tetragonal Ba5Au4Zn [P4/mmm]; r2SCAN; plasma frequency: 4.04 eV; rms Fermi velocity: 4.90 ×10⁵ m/s; resistivity times mean free path: 16.1 ×10⁻¹⁶ Ω m²; lowest plasma frequency: 4.02 eV; highest plasma frequency: 4.09 eV; resistivity times mean free path along best axis: 15.1 ×10⁻¹⁶ Ω m²
triclinic C10H2Cl4F3NO2 [P-1]; r2SCAN+rVV10; electrons per atom (filled shells, N 2p): 3.5; band centre from the valence band top (filled shells, N 2p): -5.63 eV; electrons per atom (filled shells, Cl 3p): 5.0; band centre from the valence band top (filled shells, Cl 3p): -2.85 eV; electrons per atom (filled shells, F 2p): 5.3; band centre from the valence band top (filled shells, F 2p): -5.59 eV
tetragonal Fe5Rh4Pd [P4/mmm]; r2SCAN; log moment slope with log volume: 0.22; hydrostatic bulk modulus: 206 GPa
C18H15FN2O2 [P-1]; r2SCAN+rVV10; mean Bader basin volume (C): 10.0 Å³; mean Bader basin volume (H): 6.5 Å³; mean Bader basin volume (O): 15.7 Å³; mean Bader basin volume (N): 12.6 Å³; mean Bader basin volume (F): 16.4 Å³
monoclinic ScV5Si5 [C2/m]; r2SCAN; states at the Fermi level per eV per atom of its element (Sc 3d): 0.32; states at the Fermi level per eV per atom of its element (V 3d): 0.99; states at the Fermi level per eV per atom of its element (Si 3p): 0.053
monoclinic RbK5O3 [C2/m]; r2SCAN with spin–orbit coupling; valence spin splitting: 0.00 meV; valence spin splitting coefficient α: 0.00 eV Å; conduction spin splitting: 0.00 meV; conduction spin splitting coefficient α: 0.00 eV Å
Zr2Pt [I4/mcm]; r2SCAN; electrons per atom (filled shells, Zr 4d): 3.0; band centre from the Fermi level (filled shells, Zr 4d): -1.60 eV; electrons per atom (filled shells, Pt 5d): 8.8; band centre from the Fermi level (filled shells, Pt 5d): -4.20 eV
rhombohedral NaYIn2Br6 [R3]; r2SCAN+rVV10 shifted to the HSE06 gap; refractive index at long wavelengths: 2.00; electronic permittivity: 3.99; refractive index at 589 nm: 2.08; birefringence at long wavelengths: 0.033; birefringence at 589 nm: 0.038; Abbe number: 17
tetragonal Sr5Pd2Ag [I4/mcm]; r2SCAN; reflectance (450 nm): 48 %; reflectance (550 nm): 58 %; reflectance (633 nm): 59 %; reflectance (650 nm): 60 %
CrVMoO7 [P-1]; r2SCAN+U shifted to the HSE06 gap; refractive index at 589 nm (at 23° from c): 2.11; refractive index at 589 nm (at 30° from b): 2.20; refractive index at 589 nm (at 36° from a): 2.24
tetragonal Tl5CoCl8 [I-4m2]; r2SCAN+U+rVV10; mean Bader basin volume (Tl): 33.3 Å³; mean Bader basin volume (Co): 11.5 Å³; mean Bader basin volume (Cl): 34.7 Å³
monoclinic CsKNa2I4 [P2/m]; r2SCAN+rVV10; calculated least direct gap with spin-orbit coupling: 3.91 eV
rhombohedral Na2HgGeBr6 [R3]; r2SCAN+rVV10; hole mass (in the ab plane): 9.4 m_e; hole mass (along c): 6.8 m_e
tetragonal La2Zn3InAl4 [P-4m2]; r2SCAN; interband ε2 (0.5 eV): 39; interband ε2 (0.75 eV): 40; interband ε2 (1 eV): 36; interband ε2 (1.25 eV): 38; interband ε2 (1.5 eV): 29; interband ε2 (2 eV): 29
L21 ScCo2Ge; r2SCAN; interband ε2 (0.5 eV): 15; interband ε2 (0.75 eV): 13; interband ε2 (1 eV): 18; interband ε2 (1.25 eV): 16; interband ε2 (1.5 eV): 16; interband ε2 (2 eV): 19
monoclinic ScZrRu [C2/m]; r2SCAN; mean Bader charge (Sc): 1.35 e; mean Bader charge (Zr): 0.92 e; mean Bader charge (Ru): -2.27 e
Ba8RhAu2Sn [P2/m]; r2SCAN; states at the Fermi level per eV per atom of its element (Ba 5d): 0.76; states at the Fermi level per eV per atom of its element (Rh 4d): 0.11; states at the Fermi level per eV per atom of its element (Au 5d): 0.016; states at the Fermi level per eV per atom of its element (Sn 5s): 0.062; states at the Fermi level per eV per atom of its element (Sn 5p): 0.97
BaCuPS4 [I-4]; r2SCAN+rVV10 shifted to the HSE06 gap; refractive index at long wavelengths: 2.28; electronic permittivity: 5.18; refractive index at 589 nm: 2.40; birefringence at long wavelengths: 0.204; birefringence at 589 nm: 0.231; Abbe number: 13
Y3CoC4 [P-1]; r2SCAN; states at the Fermi level per eV per atom of its element (Y 4d): 0.35; states at the Fermi level per eV per atom of its element (Co 3d): 0.27; states at the Fermi level per eV per atom of its element (C 2p): 0.12
orthorhombic ScNiSn2 [Cmcm]; r2SCAN; permittivity at 633 nm (ε1): 4.1; permittivity at 633 nm (ε2): 21
SrZn2Al2 [P4/mmm]; r2SCAN; elastic constant (C11): 135 GPa; elastic constant (C12): 9.1 GPa; elastic constant (C13): 40.0 GPa; elastic constant (C33): 115 GPa; elastic constant (C44): 60.9 GPa; elastic constant (C66): 43.3 GPa
rhombohedral RuPt2Al4 [R-3m]; r2SCAN; bulk modulus: 180 GPa
monoclinic TlCrP2S7 [C2]; r2SCAN; formation energy: -0.54 eV per atom
orthorhombic Ni(NO3)3 [Ima2]; r2SCAN+U; states at the Fermi level: 0.13 per eV per atom